tetragonal Ag1 Al1 Cd2 Te4 [No. 121] / r2SCAN / theoretical Eg: 1.39 eV
monoclinic C4 Hf8 N3 [No. 12], (010)-oriented surface / r2SCAN / surface formation energy: 1.87 J/m^2
orthorhombic lanthanum orthotantalate [No. 57] / HSE06 / theoretical Eg (with SOC): 4.19 eV
tetragonal Fe2 Ni3 [No. 139] / r2SCAN+rVV10 / bulk modulus B0: 208 GPa